| Formula | Space group | Theory | Remark | Enthalpy of mixing ΔH_mix from the P-3m1 end members BaSrAg2Sb2 and BaSrAg2As2 [meV/atom] |
|---|---|---|---|---|
| Ba2Sr2Ag4Sb3As | #8 | DFT (PBEsol) | doubtful: it relaxed to a cell whose proportions differ from the given one's by over 8% | 8.246 |
| BaSrAg2SbAs | #12 | AM05 | doubtful: it includes the strain energy of another functional's geometry | 9.311 |